First-principles data

Formula & Symmetry & System & Theory & Remark & Mean Fermi velocity ⟨v$_F$⟩ [10⁵ m/s] \\
\hline
hexagonal TlSb$_2$ & P6/mmm & - & PBEsol+SOC & doubtful & 9.660 \\
cubic SnIn$_2$ & Fm-3m & on the lattice of In2Ge & SCAN & - & 9.550 \\